DFT results

## the gas-phase dissociative electron attachment e⁻ + InEt2(hmds) → InEt2⁻ + hmds, hmds: bis(trimethylsilyl)amido
ωB97M-V//ωB97X-D3(BJ) results
remark: not checked against measurements
thermochemical threshold E$_{th}$(0 K): 2.43 eV

## the gas-phase reaction ZrCp2Cl2 + H2O → ZrCp2Cl(OH) + HCl
transition-state theory on CCSD(T)//PBE0-D3(BJ) results
remark: not checked against measurements; the saddle lies below the separated products; the barrier from the reactants' complex may be much higher
log10 of the pseudo-first-order rate coefficient (s⁻¹) at 200 °C under 100 Pa of the co-reactant: -1.5
log10 of the pseudo-first-order rate coefficient (s⁻¹) at 300 °C under 100 Pa of the co-reactant: -0.9
log10 of the pseudo-first-order rate coefficient (s⁻¹) at 400 °C under 100 Pa of the co-reactant: -0.5